Q: What does LAK on r²SCAN geometries give for crystalline InGaZnO4 (R3m) containing 7.7×10²⁰ cm⁻³ of substitutional La on 6.25% of the In positions (crystal with separate Ga and Zn layers, neutral dopants in a periodic supercell, undoped r2SCAN lattice parameters, without SOC) (remark: not checked against measurements)?
A: The rms electron–impurity matrix element times supercell volume at momentum transfer 0.60 Å⁻¹, 1.09 eV from the band edge is 29 eV Å³.

Task: estimate the RPBE//r²SCAN+rVV10 result for the etch step *TiBr + *Br → TiBr2(g) (the Ti is an adatom, and takes Br from the terrace) on Ti(0001) with its terrace covered by 0.8 Br per nm² (A = 1.19 nm² per surface cell) (remark: not checked against measurements; its electronic state is in doubt; r2SCAN+rVV10's magnetism here may be an artefact).
Answer: E_rxn to the adsorbed product (lowest-energy configuration found) -0.05 eV

Q: What does r²SCAN with HSE06 band edges give for a Be-for-Hf substitution in monoclinic hafnium dioxide (#14) (remark: the host's gap may be too narrow; the carriers probably lie mostly on the host's atoms)?
A: The (+2/+1) thermodynamic transition level above the valence band edge is 1.00 eV.

Task: estimate the rev-vdW-DF2 result for the reaction Al(CH3CH(CH2)CH3)3* → Al(CH3CH(CH2)CH3)2* + CH3CH(CH2)CH3* on Al-terminated RuAl(100) precovered with 1.9 Me-amd per nm² (1.61 nm² cell, Me-amd: N,N'-dimethylacetamidinate) (remark: this method missed its lab check on clean surfaces' barriers; the barrier may be far too high, as the path may not begin at the reactant's lowest pose; the saddle has no imaginary mode on a rigid slab).
Answer: activation energy from the adsorbed reactant 0.61 eV

Q: What does r2SCAN give for a free-standing 1.06 nm diameter [2-1-10] nanowire of Cu2Al3 (P-3m1) (25 atoms per repeat, as Al15Cu10, 300 K, current along the wire) (remark: not checked against measurements; magnetic here, unlike the bulk, perhaps spuriously; not relaxed again in its lowest spin state; another spin state competes)?
A: The ballistic-limit conductance (chemical potential shift Δμ = -0.2 eV) is 7.08 G₀, the ballistic-limit conductance (chemical potential shift Δμ = -0.1 eV) is 7.30 G₀, the ballistic-limit conductance (chemical potential shift Δμ = +0.1 eV) is 7.63 G₀ and the ballistic-limit conductance (chemical potential shift Δμ = +0.2 eV) is 6.65 G₀.

Q: What does HSE06 on r²SCAN geometries give for bulk InSb (F-43m) in which 6.25% of the indium sites are occupied by germanium (impurity density 9.0×10²⁰ cm⁻³) (periodically repeated neutral impurity, at the pure host's r2SCAN+rVV10 lattice constants, SOC not included) (remark: not checked against measurements; unreliable, as the coarse k-mesh may polarize the carriers falsely; its carriers are neither clearly free nor bound)?
A: The net magnetisation per impurity atom is 0.50 μB, the local magnetization on Ge is 0.06 μB and the magnetic moment on the ligands of Ge is 0.19 μB.

Task: estimate the r2SCAN result for a Zn atom (bonded to 4 O; 3.18 Å from the defect) at an O vacancy holding one H (charge +1; as H on metal; the missing O was bonded to 2 In and 2 Zn; nearest metals Zn at 2.0 Å, Zn at 2.0 Å, In at 2.2 Å, In at 2.9 Å and Zn at 3.2 Å) in non-crystalline In-Zn oxide of metal composition In:Zn = 1:5 (remark: such values missed their lab check; a learned potential made the glass).
Answer: C_Q (e²qQ/h) of ⁶⁷Zn 15.9 MHz and asymmetry parameter of the nuclear quadrupole interaction 0.11

Task: estimate the r2SCAN result for an In atom (bonded to 6 O; 3.86 Å from the defect) at an O vacancy (charge +2; the missing O was bonded to 1 In and 2 Ga; nearest metals In at 2.1 Å, Ga at 2.2 Å, Ga at 2.4 Å, Ga at 3.0 Å and Ga at 3.7 Å) in non-crystalline In-Ga oxide of metal composition In:Ga = 1:2 (remark: such values missed their lab check, which had only other elements; a learned potential made the glass; includes a lasting rearrangement of the glass).
Answer: C_Q(¹¹⁵In) -155 MHz and asymmetry parameter of the nuclear quadrupole interaction 0.50

Task: estimate the transition-state theory on rev-vdW-DF2//r²SCAN+rVV10 result for the etch step CCl4(g) → CCl3 (on 2 Al) + Cl (on 1 Al), where the CCl3 is held only through its Cl, with no bond from its C to the surface (CCl4 breaking its C-Cl bond) on AlN(10-10) (clean surface) (0.93 nm² slab model) (remark: not checked against measurements).
Answer: base-10 logarithm of the first-order rate constant in s⁻¹ for reaction of the adsorbed reactant at 25 °C 9.0, base-10 logarithm of the first-order rate constant in s⁻¹ for reaction of the adsorbed reactant at 250 °C 10.7 and base-10 logarithm of the first-order rate constant in s⁻¹ for reaction of the adsorbed reactant at 600 °C 11.6

Task: estimate the r²SCAN+rVV10 result for a free-standing (010) film of 6 cation layers cut from polar orthorhombic (Pca21) ZrO2 (polar axis c, with 3 H2O taken up on each face per 27 Å² cell) (remark: this method missed its lab check; the bare film is only metastable).
Answer: binding energy per adsorbed H2O relative to the pristine film (negative for favorable binding) -1.469 eV

Task: estimate the r²SCAN+rVV10//rev-vdW-DF2 result for IrO2 adsorbed on Ir(100) (remark: the same calculation in rev-vdW-DF2 missed its lab check on binding energies).
Answer: ΔG of adsorption at 200 °C and a pressure of 10 Pa, harmonic adsorbate model -4.05 eV, ΔG of adsorption at 300 °C and a pressure of 10 Pa, harmonic adsorbate model -3.76 eV and ΔG of adsorption at 400 °C and a pressure of 10 Pa, harmonic adsorbate model -3.48 eV

Task: estimate the r²SCAN on r²SCAN+rVV10 geometries result for an O atom (in ClMoO2; bonded to Mo, and to Si of the surface; one of 2 alike) of reacted MoO2Cl2 (split into ClMoO2 (on Si) and Cl (on Si)) on bare Si(111) reconstructed 2×2 with adatoms and rest atoms (at a coverage of 0.65/nm²) (remark: the real surface's full reconstruction is left out; other products may be lower; less sure, as electrons probably drifted into a level that the hole pulls down).
Answer: Bader charge on O in the core-hole state, including the charge of the hole -0.84 e and number of electrons gained by the adsorbate on core-hole formation from Bader analysis, which overestimates the charge transfer 0.47

Q: What does B3LYP-D4/C-PCM with no outer waters give for the aqueous [TeF3(OH)] complex (SS-4 geometry, singlet spin state)?
A: The highest harmonic vibrational frequency is 3690 1/cm.

Q: What does transition-state theory on r²SCAN+rVV10 give for the etch step (*Ge)2GeBr2 → the surface without it + GeBr2(g) (GeBr2 leaving; once the site has reacted with 1 HBr) on Br-terminated Ge(111) (one Br per surface Ge atom) (1.25 nm² slab model) (remark: this method missed its lab check on barriers; includes the relief of any strain from the step before; includes the strain of a crowded layer)?
A: The barrier-crossing rate constant at 25 °C, expressed as log10(k/s⁻¹) is 8.2, the barrier-crossing rate constant at 250 °C, expressed as log10(k/s⁻¹) is 10.6 and the barrier-crossing rate constant at 600 °C, expressed as log10(k/s⁻¹) is 11.8.

Q: What does r2SCAN give for cobalt metal (#194) (under uniaxial tension along [2-1-13], all other stress components relaxed) (remark: past the first instability in PBEsol)?
A: The true axial stress σ_t under 8.1% tensile strain is 10.4 GPa, the true axial stress σ_t under 8.8% tensile strain is 9.84 GPa and the true axial stress σ_t under 10% tensile strain is 9.07 GPa.

Task: estimate the DD-r²SCAN result for an Al-for-La substitution complexed with a Ge-for-La substitution in hexagonal lanthanum(III) oxide (#164) (most stable geometry for each charge state) (remark: not checked against measurements).
Answer: lowest principal value of the elastic dipole tensor for q = -1, E_F = E_VBM (positive = expansive) -21.0 eV, intermediate principal double-force moment of the defect (elastic dipole, positive = expansive), charge -1, Fermi level at the top of the valence band -15.2 eV and largest eigenvalue of the defect force-dipole tensor at charge -1, with the Fermi level at the valence band edge (positive when the defect expands the lattice) -0.1 eV

Q: What does ωB97X-D3(BJ) give for the transition state of the gas-phase protolysis BBrF2 + HF → BF3 + HBr (singlet path)?
A: The breaking B–Br bond length is 2.20 Å, the Mayer bond index of the breaking B···Br bond is 0.76, the breaking H–F bond length is 1.15 Å, the Mayer bond index of the breaking H···F bond is 0.44, the forming B–F bond length is 1.54 Å and the B–F Mayer bond order (forming bond) is 0.69.

Task: estimate the rev-vdW-DF2//r²SCAN+rVV10 result for the reaction Sn* + 4 F* + 2 H2(g) → Sn vacancy + SnH2F2(g) + 2 HF(g) at a top Sn atom (originally bonded to 6 F) on SnF4(001) (A = 1.65 nm² per surface cell) (remark: r2SCAN+rVV10 missed its lab check on which materials etch).
Answer: overall reaction energy per removed atom 3.72 eV

Task: estimate the HSE06 result for fluorine incorporated in place of oxygen in a low-density amorphous InGaZnO4 network (mass density 4.75 g/cm³) (remark: a learned potential made the glass; not checked against measurements).
Answer: standard deviation over sites of the Fermi level, counted upwards from the conduction band minimum, at which the ion takes two electrons and parts into a neutral O vacancy and a distant ion (charge +1) 0.25 eV

Task: estimate the r²SCAN+rVV10 result for one Sc atom on free-standing monolayer 1H-WSe2 with O in place of one Se of the upper face (where it lands from below).
Answer: Bader effective charge of Sc, positive for electron loss 0.91 e, Hirshfeld spin moment of Sc 1.66 μB, spin moment of the whole cell (N↑ − N↓) 3 μB, nearest-neighbour Sc–Se distance 2.67 Å and nearest-neighbour Sc–W distance 3.52 Å

Q: What does HSE06 ΔSCF on r²SCAN+rVV10 geometries give for a Ga atom (in C2H5Ga; bonded to C, and to 3 O of the surface) of the adsorbed product of the step O-H* + O-GaEt2* → (O)2GaEt* + C2H6 (earlier: GaEt3 binds at O-H and loses Et as C2H6) on hydroxylated α-Al2O3(0001) slab carrying 15.3 bridging OH groups per square nanometer of surface (at a coverage of 0.73/nm²) (remark: not checked against measurements; the product may have lower forms)?
A: The Ga 2p3/2 core-level shift (CLS) vs. gas-phase TEGa Ga bonded to 3 C is -1.73 eV.

Task: estimate the r2SCAN result for a Ge-for-Y substitution complexed with a Zr-for-Y substitution in cubic yttrium(III) oxide (#206) (charge 0, on the Y site with 6 O at 2.28 Å and the Y site with 6 O at 2.25 to 2.33 Å, atom: Ge with 3 O at 2.00 to 2.06 Å, part of the defect).
Answer: net Bader charge on Ge in the ground state 1.28 e

Task: estimate the HISS + transition-state theory with a kT/h prefactor result for a Si dangling bond back-bonded to three Si atoms near the HfSiO4/Si(001) interface (0.6 Å into the Si from interface 1, the upper (001) face of Si against HfSiO4, total charge 0, reaction: Si-H + H2O → Si-OH + H2) (remark: one path at one site in one model; not checked against measurements).
Answer: log10 k_f (k_f in s⁻¹, ZPE-corrected) at 125 °C -14.8, log10 k_f (k_f in s⁻¹, ZPE-corrected) at 400 °C -3.2, log10 k_r (s⁻¹, ZPE-corrected, T = 125 °C) -8.1 and log10 k_r (s⁻¹, ZPE-corrected, T = 400 °C) 0.7

Task: estimate the r²SCAN+rVV10 result for 4H-SiC(000-1) with a full H monolayer on the surface C atoms, after 6.1 nm⁻² of the H have been replaced by Cl (A = 0.98 nm² per surface cell) (remark: on the hexagonally stacked one of this polytype's two terraces; this method missed its lab check on level shifts).
Answer: highest occupied state of the slab's upper half relative to the vacuum level -6.03 eV and E_LUMO − E_vac for the upper half of the slab -3.25 eV